When the scandium–hafnium complex (Sc<sub>Al</sub>–Hf<sub>Al</sub>) in aluminium nitride (AlN) (charge 0, spin 1/2, about C1 symmetry, nucleus: Al with 4 N at 1.88 to 1.89 Å, 5.4 Å from the atom with the most spin) is calculated with DD-PBE0 on HSE06 geometries (remark: the isotropic part lacks core polarization), the isotropic hyperfine parameter a for ²⁷Al is 19.4 MHz and the axial part b of the aluminum-27 hyperfine interaction (A∥ = A<sub>iso</sub> + 2b) is 0.86 MHz.